DFT results

When [MoO2(C2H3O2)(OH)(H2O)2] in aqueous solution (distorted octahedral, singlet, ligand bound by 1 carboxyl O; ligand, in any protonation state: acetate) is calculated with ωB97M-V/SMD//B3LYP-D4 with no outer waters, the Mo–O(carboxy) WBI is 0.48, the Mo–oxo Wiberg bond index is 1.76, the bond order between molybdenum and coordinated OH⁻ from Wiberg analysis is 0.80, the minimum Mo–water Wiberg bond order is 0.18 and the maximum molybdenum–water bond order (Wiberg) is 0.21.